DFT results

hydroxylated MgO(111), with 13.1 bridging OH per nm², W atom (bonded to 6 F, and to O of the surface) of intact adsorbed WF6, coverage 1.09 per nm² / r2SCAN ΔSCF on r2SCAN+rVV10 geometries (remark: not checked against measurements; at best metastable, as a reacted form is lower; a bond of the surface opens; less sure, as electrons probably drifted into a level that the hole pulls down; less sure for a transition metal in a compound) / W 4f7/2 chemical shift referenced to the tungsten atom bonded to 6 F in the free WF6 molecule: -6.28 eV / screening term in ΔEB(W 4f7/2) relative to W bound to 6 F in WF6(g): -1.66 eV
clean β-Si3N4(10-10) slab, W atom (in F4W; bonded to 4 F, and to 2 N of the surface) of reacted WF6 (split into F4W (on N) and 2 × F (on Si)), coverage = 0.76/nm2 / HSE06 ΔSCF on r2SCAN+rVV10 geometries (remark: not checked against measurements; other products may be lower; less sure, as electrons probably drifted into a level that the hole pulls down; less sure for a transition metal in a compound) / W 4f7/2 chemical shift referenced to the tungsten atom bonded to 6 F in the free WF6 molecule: -4.09 eV
amino-functionalized (001) facet of monoclinic-phase HfO2, carrying 3.8 NH2 bridges and 3.8 OH bridges per nm², W atom (in F5W; bonded to 5 F, and to N and O of the surface) of reacted WF6 (split into F5H2NW (with NH2 from the slab, on Hf and O) and F (on Hf)), coverage = 0.95/nm2 / HSE06 ΔSCF on r2SCAN+rVV10 geometries (remark: not checked against measurements; the surface is metastable, as it has a lower form; other products may be lower; less sure, as electrons probably drifted into a level that the hole pulls down; less sure for a transition metal in a compound) / W 4f7/2 chemical shift referenced to the tungsten atom bonded to 6 F in the free WF6 molecule: -4.61 eV